DFT results

an O vacancy near the interface of nitrided SiO2 on Si(001), 1.1 Å into the amorphous SiO2 from interface 1, at a site bonded to 2 Si by r²SCAN (remark: one site in one model; the same calculation in HSE06 missed its lab check) → U_eff (q = +1) -2.01 eV
silicon vacancy (V_Si) in the vicinity of the Si(001)-Si₂N₂O interface, Δz = 7.8 Å into Si from interface 1, site with coordination 4 (all Si) by TASK (remark: one site in one model; a nearby site is lower; a lower state of another sort isn't counted; the same calculation in HSE06 missed its lab check) → U_eff (q = +1) 0.12 eV, U_eff (q = 0) 0.85 eV, U_eff (q = -1) 0.27 eV
interstitial H near the Si₃N₄/Si(111) interface, site in a-Si₃N₄ at 0.1 Å from interface no. 2, bound to 1 N in the +1 state and to 1 Si in the -1 state by TASK (remark: one site in one model; the same calculation in HSE06 missed its lab check) → U_eff (q = 0) 0.12 eV
interstitial H near the interface of HfO2 on Si(001), 0.5 Å into the Si from interface 2, the lower (001) face of Si against HfO2, bonded to 1 O at charge +1, bonded to 2 Hf at charge -1 by TASK (remark: one site in one model; its depth differs with its charge; the same calculation in HSE06 missed its lab check) → U_eff (q = 0) -2.33 eV
an O vacancy near the interface of Al2O3 on In-terminated InP(001), 0.1 Å into the amorphous Al2O3 from interface 1, the upper cation-terminated (001) face of InP against Al2O3, at a site bonded to 1 Al + 2 In by HISS (remark: one site in one model; includes a wider rearrangement of the stack; not converged with the cell's size; a charge may be bound only by the small cell; the same calculation in HSE06 missed its lab check) → U_eff (q = 0) 1.64 eV
interstitially incorporated O close to where the SiO₂ film meets the 4H-SiC(112̄0) substrate, 1.4 Å into the 4H-SiC from interface 1, bonded to 2 Si at charge +2, bonded to 3 Si at charge -2 by r²SCAN (remark: one site in one model; includes a wider rearrangement of the stack; the defect moves or rebonds away from this site; the same calculation in HSE06 missed its lab check) → U_eff (q = -1) -0.23 eV
interstitial H atom near the interface of Al₂SiO₅ with GaN(0001), GaN side of interface 1 ((0001) Ga face, adjoining Al₂SiO₅), distance 1.8 Å, bonded neighbors 1 N for charge +1 and 1 Ga for charge -1 by HISS (remark: one site in one model; the H stays a proton, with its electrons on the stack's own atoms; its depth differs with its charge; the same calculation in HSE06 missed its lab check) → U_eff (q = 0) -1.38 eV
interstitial-type H defect near the interface of an orthorhombic HfO₂(100) layer on non-crystalline SiO₂, site in a-SiO₂ at 0.9 Å from interface no. 1, bound to 1 O in the +1 state and to 1 Si in the -1 state by HSE06 (remark: one site in one model; the H stays a proton, with its electrons on the stack's own atoms; this method missed its lab check) → U_eff (q = 0) -3.52 eV
a Ga vacancy near the interface of SiO2 on the polar faces of Al0.25Ga0.75N, 5.8 Å into the Al0.25Ga0.75N from interface 1, the metal face, (0001), of Al0.25Ga0.75N against SiO2, at a site bonded to 4 N by HSE06 (remark: one site in one model; the defect moves or rebonds away from this site; not converged with the cell's size; an unsure charge correction; this method missed its lab check) → U_eff (q = +3) 0.56 eV
near-interfacial O_i defect in an a-HfO₂/a-In₂O₃ stack, in amorphous In₂O₃, 6.8 Å away from interface 1, relaxed coordination 1 × In + 2 × O in charge state +2 and 4 × In in charge state -2 by HSE06 (remark: one site in one model; includes a wider rearrangement of the stack; the defect moves or rebonds away from this site; not converged with the cell's size; its depth differs with its charge; this method missed its lab check) → U_eff (q = 0) 1.78 eV, U_eff (q = -1) -1.50 eV
interstitial O in amorphous In-Ga-Zn oxide (In:Ga:Zn = 1:3:2), at a site where it rests at charge 0 as a peroxide ion, with O bonded to Ga at 1.94 Å, Ga at 2.12 Å, and O bonded to Zn at 2.02 Å, Ga at 2.16 Å, Zn at 2.19 Å by HISS (remark: a learned potential made the glass; not checked against measurements, and a related check on crystals missed; a single hole may be bound too weakly; one site in one model; a lower form of another sort isn't counted) → correlation energy U including structural relaxation -0.80 eV
self-trapped holes (a peroxide at charge +2) in amorphous Ga-Zn oxide (Ga:Zn = 1:2), within a few Å of an O atom contributing to the VBM, initially fourfold coordinated by Zn (1.94, 1.95, 1.99, 2.04 Å) by HISS (remark: a learned potential made the glass; not checked against measurements, and a related check on crystals missed; a single hole may be bound too weakly; one site in one model) → correlation energy U including structural relaxation -0.71 eV